Computed values

| formula | space group | case | functional | remark | average DOS within approximately ±0.2 eV of the Fermi level [states/eV per atom] |
|---|---|---|---|---|---|
| CaNi₃B | P4mm | fixed CaPt₃B cell | AM05 | doubtful: a control may not isolate what it is meant to, or may not be quite as described | 0.621 |
| La₄AsTe₃ | Cmmm | - | r²SCAN | - | 0.497 |